| compound | system | method | remark | result |
|---|---|---|---|---|
| hydroxylated α-Al2O3(0001), with 15.3 bridging OH per nm² | Si atom (in a molecule with no bond to the surface; bonded to N and 3 C; one of 2 alike) of intact adsorbed SiMe3(NHSiMe3), coverage 0.73 per nm² | HSE06 ΔSCF on r2SCAN+rVV10 geometries | its lab check passed, but had no case like this | Si 2p3/2 core-level binding energy (CLBE, from the surface's pre-adsorption vacuum level, aligned to one measured peak) 104.95 eV |
| substitutional fluorine impurity (F_O) in amorphous In-Ga-Zn-O of composition In:Ga:Zn = 5:1:3 | O site, original bond lengths Ga–O 1.92 Å, Zn–O 2.14 Å, In–O 2.26 and 2.28 Å | r2SCAN meta-GGA | a learned potential made the glass; not checked against measurements; one site in one model | Fermi level, counted upwards from the conduction band minimum, at which the ion takes two electrons and parts into a neutral O vacancy and a distant ion (charge +1) 0.96 eV |